DFT results

tetragonal LuFeAl2O6 (#123), pressure: 2.5 GPa
functional: GGA-PBEsol
average DOS within approximately ±0.2 eV of the Fermi level: 0.176 states/eV per atom
electron spin polarization in an energy window around E_F: -71.74 %
maximum site-projected spin moment: 3.737 μB

Hf2Zr2N3 (R3m), +0.8% biaxial strain in the (0001) plane
functional: GGA-PBE
lattice strain Δd/d_0 of the (0001) planes: -0.512 %

tetragonal ordered Ge0.5Si2.5N4 (#82), (110)-plane biaxial strain: +2%, cell clamped out of plane
functional: DFT-LDA
calculated minimum direct energy gap: 3.442 eV

monoclinic V4In2O9 (#12)
functional: r²SCAN
maximum site-projected spin moment: 1.130 μB

Ag3Zn (Pm-3m)
functional: rSCAN
remark: doubtful
average DOS within approximately ±0.2 eV of the Fermi level: 0.252 states/eV per atom

trigonal MoRu2Co3 (#156)
functional: PW91
total magnetic moment per atom: 0.50 μB/atom

Ga6SeS5 (Cm), +3% biaxial strain in the (100) plane, other dimensions held
functional: PBE+D3(BJ)
remark: doubtful
ΔE vs. the undeformed cell: 10.48 meV/atom

monoclinic Mg4HfSnO8 (#10)
functional: r²SCAN
electron band mass: 0.43 mₑ

Cu2GaAlO4 (P2/m), at 2.5 GPa
functional: PBE+D3
electron band mass: 0.53 mₑ

monoclinic ordered Hf0.5Ti0.5O2 (#12), +4.5% equibiaxial strain in (001)
functional: SevenNet-l3i5 (machine-learned potential)
volume: 14.3 A^3/atom

orthorhombic FeGe2 (#69), +1% equibiaxial strain in (110)
functional: GGA-PBEsol
maximum distance from Fe to its first-shell neighbors: 2.537 Å
lattice strain Δd/d_0 of the (110) planes: -0.552 %

tetragonal ordered Ba0.5Sr0.5NbO3 (#123)
functional: MACE-MPA-0 (machine-learned potential)
remark: without LO-TO splitting
ω_max(Γ): 557 cm⁻¹